Simulation summary

With ωB97M-V/C-PCM//B3LYP-D4, we obtain for Ge–H bond cleavage in Ge(OH)3-H by F⁻ in aqueous solution (explicit solvation by 3 further H2O, 1 mol dm⁻³ etchant, by an associative mechanism) (remark: this method missed its lab check; the change with temperature is unreliable; ωB97M-V's barriers for Ge and SiGe are far above those from measured etch rates) a log10(k_Eyring/s⁻¹) per bond at 80 °C with 1 mol/L etchant of -8.1. With DLPNO-CCSD(T)/CBS//B3LYP-D4 plus ωB97M-V/SMD solvation, we obtain for Si–C bond hydrolysis of the low-k SiCOH model cluster SiF3-CH3 in liquid water (3 additional explicit water molecules, pure water, associative mechanism) (remark: this method missed its lab check; the change with temperature is unreliable) a log10 of the Eyring rate constant per bond (s⁻¹) in pure water at 80 °C of -13.1 and a log10 of the Eyring rate constant per bond (s⁻¹) in pure water at 160 °C of -9.9. With r2SCAN-D4/SMD//B3LYP-D4, we obtain for the aqueous oxidation of the Si-Si bond of SiH2(OH)-Si(GeH3)3 (a cluster model of SiGe) by H2O2 (3 further explicit waters, etchant at 1 mol/L, multistep oxidation) (remark: this method missed its lab check; the change with temperature is unreliable) a log10(k_Eyring/s⁻¹) per bond at 80 °C with 1 mol/L etchant of 1.4. Calculations on the aqueous cleavage of the Si-Si bond of SiH3-SiH3 (a cluster model of silicon) by two HF (3 further explicit waters, etchant at 1 mol/L, its parts already together, direct path with no adduct) with PBE0-D3(BJ)/SMD//B3LYP-D4 (remark: this method missed its lab check; the change with temperature is unreliable) yield a common logarithm of the transition-state theory (TST) rate per bond per second with 1 molar pre-associated etchant at 80 °C of -6.1. With LC-ωPBE-D3(BJ)/SMD//B3LYP-D4, we obtain for the reaction of H2SO4 with Si(OSiH3)3–OH (model compound for SiO2) that cleaves the Si–O linkage in aqueous solution (microsolvated by 3 additional H2O, c(preassociated etchant) = 1 mol/L, associative path) (remark: this method missed its lab check; the change with temperature is unreliable) a common logarithm of the transition-state theory (TST) rate per bond per second with 1 molar pre-associated etchant at 80 °C of 0.1 and a common logarithm of the transition-state theory (TST) rate per bond per second with 1 molar pre-associated etchant at 160 °C of 0.5. With PBE0-D3(BJ)/SMD//B3LYP-D4, we obtain for the cleavage of the Si–C bond in Si(OH)3-CH(SiH3)2 (model cluster for SiC or SiCO) by aqueous HF2⁻ (explicit solvation by 3 further H2O, 1 mol dm⁻³ etchant, by an associative mechanism) (remark: this method missed its lab check; the change with temperature is unreliable) a log10(k_Eyring/s⁻¹) per bond at 80 °C with 1 mol/L etchant of -6.1. Calculations on rupture of the Si–O linkage of Si(OH)F2-OSiH3 (a molecular model of SiO2) in water on attack by HO2⁻ (whose O–O linkage stays intact) (explicit solvation by 3 further H2O, 1 mol dm⁻³ etchant, by an associative mechanism) with DLPNO-CCSD(T)/CBS//B3LYP-D4 plus ωB97M-V/SMD solvation (remark: this method missed its lab check; the change with temperature is unreliable) yield a log10(k_Eyring/s⁻¹) per bond at 80 °C with 1 mol/L etchant of -1.3. With LC-ωPBE-D3(BJ)/SMD//B3LYP-D4, we obtain for the wet-chemical oxidation of silicon by an aqueous NH3/H2O2 mixture as modeled at the Si-Si bond of the Si(SiH3)2(OH)-SiH3 cluster (microsolvated by 3 additional waters, 1 M etchant with its components preassociated, oxidation via a stepwise route) (remark: this method missed its lab check; the change with temperature is unreliable) a common logarithm of the transition-state theory (TST) rate per bond per second with 1 molar pre-associated etchant at 80 °C of 0.7. Calculations on aqueous Si-O scission with F⁻ as the etching species (Si(OH)3-OSi(OH)3 cluster for SiO2) (explicit solvation by 6 further H2O, 1 mol dm⁻³ etchant, by an associative mechanism) with PBE0-D3(BJ)/SMD//B3LYP-D4 (remark: this method missed its lab check; the change with temperature is unreliable) yield a log10(k_Eyring/s⁻¹) per bond at 80 °C with 1 mol/L etchant of 3.3. With LC-ωPBE-D3(BJ)/SMD//B3LYP-D4, we obtain for acid hydrolysis of the Si–N bond in the silicon nitride cluster model Si(NH2)2F-NHSiH3 by H3O⁺ in aqueous solution (explicit solvation by 2 further H2O, 1 mol dm⁻³ etchant, by an associative mechanism) (remark: this method missed its lab check; the change with temperature is unreliable; probably overstates the barrier, as another protonated group would leave first; another path, with a much lower barrier, may be taken instead; ωB97M-V's Si-N barriers are far below those from measured etch rates) a log10(k_Eyring/s⁻¹) per bond at 80 °C with 1 mol/L etchant of 6.8 and a log10(k_Eyring/s⁻¹) per bond at 160 °C with 1 mol/L etchant of 7.6. With r2SCAN-D4/SMD//B3LYP-D4, we obtain for the oxidation of the Si-Sn bond in the SiGeSn cluster model SiH2(OH)-SnH3 by aqueous peracetic acid (microsolvated by 3 additional H2O, c(etchant) = 1 mol/L, oxidation in multiple steps) (remark: this method missed its lab check; the change with temperature is unreliable) a log10(k_Eyring/s⁻¹) per bond at 80 °C with 1 mol/L etchant of 4.0. Calculations on the aqueous oxidation of the Si-Si bond of SiH(OSiH3)2-SiH3 (a cluster model of silicon's native oxide) by HO2⁻ (microsolvated by 3 additional H2O, c(etchant) = 1 mol/L, oxidation in multiple steps) with PBE0-D3(BJ)/SMD//B3LYP-D4 (remark: this method missed its lab check; the change with temperature is unreliable) yield a log10(k_Eyring/s⁻¹) per bond at 80 °C with 1 mol/L etchant of 7.4. With ωB97M-V/C-PCM//B3LYP-D4, we obtain for the aqueous cleavage of the Si-H bond of Si(SiH3)3-H (a cluster model of silicon) by water (helped by ethylenediamine) (explicit solvation by 3 further H2O, 1 mol dm⁻³ etchant, by an associative mechanism) (remark: this method missed its lab check; the change with temperature is unreliable) a log10(k_Eyring/s⁻¹) per bond at 80 °C with 1 mol/L etchant of -2.1. With PBE0-D3(BJ)/SMD//B3LYP-D4, we obtain for the aqueous cleavage of the Si-O bond of SiF3-OPO(OH)2 (a cluster model of phosphosilicate glass) by water (3 further explicit waters, in pure water, associative path) (remark: this method missed its lab check; the change with temperature is unreliable) a log10 of the Eyring rate constant per bond (s⁻¹) in pure water at 80 °C of 9.8 and a log10 of the Eyring rate constant per bond (s⁻¹) in pure water at 160 °C of 10.4. Calculations on the aqueous cleavage of the Si-C bond of SiF-CH2 at a corner of the cage Si4(CH2)6, whose other corners bear H (a cluster model of SiC) by OH⁻ (3 further explicit waters, etchant at 1 mol/L, associative path) with PBE0-D3(BJ)/SMD//B3LYP-D4 (remark: this method missed its lab check; the change with temperature is unreliable) yield a log10(k_Eyring/s⁻¹) per bond at 80 °C with 1 mol/L etchant of -7.0. Calculations on Si–Si bond cleavage in the silicon cluster model SiH3-SiH3 by H2F3⁻ in aqueous solution (explicit solvation by 3 further H2O, 1 mol dm⁻³ etchant, by an associative mechanism) with ωB97M-V/C-PCM//B3LYP-D4 (remark: this method missed its lab check; the change with temperature is unreliable) yield a log10(k_Eyring/s⁻¹) per bond at 80 °C with 1 mol/L etchant of -3.0. Calculations on aqueous Si-N scission with F⁻ as the etching species (Si(NH2)3-NHBH2 cluster for SiBN) (explicit solvation by 3 further H2O, 1 mol dm⁻³ etchant, by an associative mechanism) with LC-ωPBE-D3(BJ)/SMD//B3LYP-D4 (remark: this method missed its lab check; the change with temperature is unreliable; ωB97M-V's Si-N barriers are far below those from measured etch rates) yield a log10(k_Eyring/s⁻¹) per bond at 80 °C with 1 mol/L etchant of -6.6. Calculations on Ge(OSiH3)(SiH3)2-SiH3 + HF2⁻(aq) (Ge–Si cleavage, cluster model of SiGe under native oxide) (explicit solvation by 3 further H2O, 1 mol dm⁻³ etchant, by an associative mechanism) with LC-ωPBE-D3(BJ)/SMD//B3LYP-D4 (remark: this method missed its lab check; the change with temperature is unreliable; ωB97M-V's barriers for Ge and SiGe are far above those from measured etch rates) yield a log10(k_Eyring/s⁻¹) per bond at 80 °C with 1 mol/L etchant of -13.1. With r2SCAN-D4/SMD//B3LYP-D4, we obtain for the aqueous oxidation of the Ge-H bond of GeH(GeH3)2-H (a cluster model of germanium) by peracetic acid with HF (3 more explicit waters, c(etchant) = 1 mol/L, etchant preassembled, oxidation in one step) (remark: this method missed its lab check; the change with temperature is unreliable; B3LYP-D4 and ωB97M-V disagree, so the saddle may be misplaced; ωB97M-V's barriers for Ge and SiGe are far above those from measured etch rates) a common logarithm of the transition-state theory (TST) rate per bond per second with 1 molar pre-associated etchant at 80 °C of 2.2. Calculations on the reaction of HF with InCl2(H2O)–AsH2 (model compound for InAs) that cleaves the In–As linkage in aqueous solution (microsolvated by 3 extra waters, 1 mol/L etchant, metal binds the entering ligand first) with ωB97M-V/C-PCM//B3LYP-D4 (remark: this method missed its lab check; the change with temperature is unreliable; the metal has fewer neighbors than in many solids, so may react far more easily than its film; the metal may hold too few waters; ωB97M-V's barriers on metals are below measured ones) yield a log10(k_Eyring/s⁻¹) per bond at 80 °C with 1 mol/L etchant of -1.3. With LC-ωPBE-D3(BJ)/SMD//B3LYP-D4, we obtain for the oxidative reaction between the HO2⁻ ion and the Si–H bond of SiH2(GeH3)–H (model cluster for SiGe) in aqueous medium (microsolvated by 3 additional H2O, c(etchant) = 1 mol/L, oxidation in multiple steps) (remark: this method missed its lab check; the change with temperature is unreliable) a log10(k_Eyring/s⁻¹) per bond at 80 °C with 1 mol/L etchant of -4.2. With DLPNO-CCSD(T)/CBS//B3LYP-D4 plus ωB97M-V/SMD solvation, we obtain for the aqueous cleavage of the Si-Si bond of Si(SiH3)(OH)F-SiH3 (a cluster model of silicon) by water (3 further explicit waters, in pure water, associative path) (remark: this method missed its lab check; the change with temperature is unreliable) a log10 of the Eyring rate constant per bond (s⁻¹) in pure water at 80 °C of -2.6 and a log10 of the Eyring rate constant per bond (s⁻¹) in pure water at 160 °C of -1.3. Calculations on the reaction of HCl with GeH2(OH)–SGeH3 (model compound for GeS2) that cleaves the Ge–S linkage in aqueous solution (direct mechanism with no adduct intermediate, 3 additional explicit waters, preformed etchant complex at 1 mol/L) with r2SCAN-D4/SMD//B3LYP-D4 (remark: this method missed its lab check; the change with temperature is unreliable) yield a common logarithm of the transition-state theory (TST) rate per bond per second with 1 molar pre-associated etchant at 80 °C of 3.3. With ωB97M-V/C-PCM//B3LYP-D4, we obtain for the Si(NH2)2(OH)-OSiH3 + OH⁻ reaction in water (Si–O cleavage, silicon oxynitride cluster model) (explicit solvation by 3 further H2O, 1 mol dm⁻³ etchant, by an associative mechanism) (remark: this method missed its lab check; the change with temperature is unreliable) a log10(k_Eyring/s⁻¹) per bond at 80 °C with 1 mol/L etchant of 4.4.